DFT results

DFT (PBEsol) run on lithium hexachloroniobate (LiNbCl6) (R-3), -2.4% [0001] uniaxial strain, lateral dimensions fixed finished: conduction-band effective mass = 1.39 m0
GLLB-SC run on Ga2PAs (Cm), +1.6% uniaxial strain along [001], other dimensions held finished: conduction-band effective mass = 0.17 m0
r²SCAN+D3(BJ)-ATM run on TaNbS5 (P1) finished: conduction-band effective mass = 0.64 m0
DFT (LDA) run on ordered InSe0.5S0.5, two-dimensional structure, in-plane uniaxial ε = +2%, ⊥ shortest lattice translation finished: conduction-band effective mass = 0.19 m0
DFT (LDA) run on In2GaAlO6 (Cm), +1.5% uniaxial strain along [010] finished: conduction-band effective mass = 0.23 m0
rev-vdW-DF2 run on hexagonal boron nitride finished: conduction-band effective mass = 0.52 m0
DFT (PBEsol) run on HfSnO4 (R-3m) finished: conduction-band effective mass = 0.36 m0
DFT (r2SCAN) run on ordered Sn0.125Si0.875C (P3m1), +1.2% biaxial strain parallel to (0001) finished: conduction-band effective mass = 0.39 m0
MS2 run on gallium telluride (GaTe), two-dimensional structure finished: conduction-band effective mass = 0.27 m0
DFT (PBE) run on Ga5AlAs6 (Cm) finished: conduction-band effective mass = 0.02 m0
DFT (PBE) run on Pb6SSe4Te (P-6m2) finished: conduction-band effective mass = 0.25 m0
DFT (PBEsol) run on monoclinic HfO2 (P21/c), +0.75% biaxial strain in the (001) plane finished: conduction-band effective mass = 1.30 m0
DFT (LDA) run on YInAlN3 (Imm2) finished: conduction-band effective mass = 0.17 m0
DFT (PBEsol) run on HfZrSe4 (P21/m), -3% uniaxial strain along [100], other dimensions held finished: conduction-band effective mass = 0.32 m0
DFT (PBE) run on Zr3SiO8 (C2/m) finished: conduction-band effective mass = 0.71 m0
DFT (PBEsol) run on TiO2 (P6422) finished: conduction-band effective mass = 1.16 m0 [expt.: TiO2 (anatase, I41/amd): electron mass 1 m_e (single crystal)]
revPBE run on ordered KI0.5Br0.5 (P4/mmm) finished: conduction-band effective mass = 0.37 m0
WC run on CdSeMoO6, two-dimensional structure, under an in-plane biaxial strain of -3% finished: conduction-band effective mass = 1.29 m0
DFT (PBE) run on ZrTi3O8 (C222), +0.5% uniaxial strain along [010] finished: conduction-band effective mass = 0.70 m0
DFT (PBEsol) run on Cu4In3AlO8 (P2/m), +1% uniaxial strain along [001] finished: conduction-band effective mass = 0.49 m0
DFT (PBE) run on ordered LiTa0.5Nb0.5O3 (R3) (remark: doubtful) finished: conduction-band effective mass = 1.27 m0
DFT (PBEsol) run on ordered Ba0.5Ca0.5TiO3 (Imm2), -1% biaxial strain parallel to (001) finished: conduction-band effective mass = 0.80 m0
DFT (r2SCAN) run on ordered Ba0.75Sr0.25MoO4 (P1), -0.75% biaxial strain parallel to (010) (remark: doubtful) finished: conduction-band effective mass = 2.60 m0
DFT (PBEsol) run on ordered CdS0.8Te0.2 (I-4m2) finished: conduction-band effective mass = 0.08 m0